Computed values

| Crystal | Symmetry | Functional | Result |
|---|---|---|---|
| NaNbB2O6 | R-3c | r2SCAN meta-GGA | density ρ 3.47 g/cm3; signed distance to the hull of all other phases (positive above) 35 meV/atom; E_coh per atom 6.33 eV atom⁻¹ |
| NiTa2B2 | P4/mbm | DFT (PBE) | volume 11.3 Å³ per atom |
| Mn3As2 | Pn-3m | r2SCAN meta-GGA | density ρ 5.14 g/cm3; E_coh per atom 3.41 eV atom⁻¹ |
| Mn2Cu2GeS5 | C2 | r2SCAN meta-GGA | calculated smallest direct band-gap energy E_g,dir 1.26 eV |
| Mn2Na3O2S2 | C2 | r2SCAN meta-GGA | calculated VBM–CBM gap 0.22 eV |
| PaCsSe3 | Pnma | r²SCAN+rVV10 | density ρ 5.81 g/cm3; signed distance to the hull of all other phases (positive above) 45 meV/atom; E_coh per atom 4.74 eV atom⁻¹ |
| nickel trifluoride | P312 | r2SCAN meta-GGA | volume 12.8 Å³ per atom |
| BaCsF3 | R3c | HSE06 hybrid DFT | calculated smallest direct band-gap energy E_g,dir 7.64 eV |